We ran HSE06 on InGa$_3$Sb$_2$ (space group P$\bar{3}$m1, no. 164) (remark: doubtful: the cell and its end members may not have kept one structure) and found that its enthalpy of mixing ΔH$_{mix}$ from the P63/mmc end members In$_2$Sb and Ga$_2$Sb is 13.34 meV per atom.